Calculated properties

We ran DFT (PBEsol) on a nanosheet of Hf3SeS5 and found that its mean distance to the closest neighbouring atom is 2.539 Å, its height difference Δz between the highest and lowest atoms is 3.059 Å, its unit-cell edge length a is 6.250 Å, its average distance from Se to its 3 nearest neighbors is 2.661 Å and its average distance from S to its 3 nearest neighbors is 2.525 Å.
When ordered Ga0.125Al0.875P (space group Pm) is calculated with r2SCAN meta-GGA, the unit-cell edge length a is 6.353 Å, the unit cell dimension b is 7.727 Å and the unit cell dimension c is 6.692 Å.
When ordered In0.2Ga0.6Al0.2P0.2As0.8 (space group Cm) is calculated with PET-OMat-S (machine-learned potential), the atomic volume is 24 Å³ per atom.
When the thorium oxide sulfide(1 0 0) surface (space group P4/nmm) (9.8 Å slab) is calculated with r2SCAN meta-GGA, the surface energy γ is 1.2 J/m2.
We ran PET-OMat-S (machine-learned potential) on a neutral potassium antisite on the cesium site in CsKO (space group F-43m) (48-site supercell, all Δμ = 0 relative to the elemental phases) and found that its defect formation energy is -0.3 eV.
When the PbSnSeTe(11-20) surface (space group R3m) (8.8 Å slab) is calculated with SCAN, the conduction band minimum below the vacuum level is 3.8 eV.
When InSb2Ga6Al3P12 (space group C2) is calculated with r2SCAN meta-GGA, the density is 3.899 g/cm3, the mean distance to the closest neighbouring atom is 2.381 Å, the unit-cell edge length a is 10.87 Å, the unit cell dimension b is 11.36 Å, the unit cell dimension c is 8.953 Å and the angle between the a and c axes of the conventional cell is 108.7 degrees.
When WTiO4 (space group Pmmm) is calculated with r2SCAN meta-GGA, the DOS within ~0.4 eV of EF is 0.445 states/eV per atom.
We ran DFT (PBEsol) on the (110) surface of MnAu2 (space group I4/mmm) (4.7 Å film) and found that its net spin moment is 1.5 μB per atom.
When a neutral lithium antisite on the tantalum site in ferroelectric lithium metatantalate (40-site supercell, all Δμ = 0 relative to the elemental phases) is calculated with SevenNet-0 (machine-learned potential), the defect formation energy is 12.2 eV.
We ran DFT (PBEsol) on Zr3GeO8 (space group P2/m) and found that its hole conductivity effective mass (directional harmonic mean) is 1.918 m_e.
We ran DFT (PBEsol) on the (100) surface of Pd2GeSi (space group Pmma) (4.9 Å film) (remark: doubtful: it includes the strain energy of another functional's geometry) and found that its surface energy γ is 1.0 J/m2.